When Ti3W3Ir2 (Pmm2) ((001) biaxial strain, ε = -2.4%) is calculated with PBEsol, the density of electronic states g(E) within roughly 0.2 eV on either side of the Fermi level is 0.596 states/eV per atom, the energy difference ΔE with respect to the unstrained lattice is 33.81 meV/atom and the avg. in-plane stress (+ = tension) is -15.26 GPa.

We ran PBE on NiCu3 (R-3m) and found that its density of electronic states g(E) within roughly 0.2 eV on either side of the Fermi level is 0.535 states/eV per atom and its Fermi velocity averaged over the Fermi surface is 5.300 10⁵ m/s.

We ran PBE+D3(BJ) on ordered Hf0.2Ti0.8Se2 (P-3m1) ((0001) biaxial strain, ε = -1.2%) and found that its cell length a is 3.491 Å, its cell length c is 29.57 Å, its density is 6.168 g/cm^3, its average distance from each atom to its closest neighbor is 2.560 Å, its shortest Ti–neighbor distance in the first coordination shell is 2.542 Å and its distance from titanium to the furthest atom in its first coordination sphere is 2.543 Å.

When Cs2SnI6 double perovskite is calculated with r2SCAN, the ν (Hill average) is 0.271, the longitudinal sound velocity vl (polycrystalline) is 1.943 km s⁻¹, the S-wave velocity of the polycrystalline material is 1.089 km s⁻¹ and the Debye temperature ΘD from the average sound velocity is 100.6 K.

We ran PBEsol on Ag3Cu3Al2 (R-3m) (-1.2% biaxial strain in the (0001) plane) and found that its cell length a is 4.252 Å, its cell length c is 21.39 Å, its density is 8.453 g/cm^3, its average distance from each atom to its closest neighbor is 2.563 Å, its shortest Cu–neighbor distance in the first coordination shell is 2.528 Å and its distance from copper to the furthest atom in its first coordination sphere is 3.191 Å.

When ordered AlP0.8Sb0.2 (Imm2) (lattice fixed to that of Ga5P4Sb) is calculated with PBE, the calculated band gap Eg is 0.6 eV.

We ran PBEsol on Mn3ZnN (Pm-3m) (ε_biax = -3% in the (001) plane, all other strains zero) and found that its total magnetic moment per atom is 0.7 μB/atom.

We ran PBEsol on InB3N2As2 (R3m) (under 8 GPa) and found that its volume change is -4.902 %.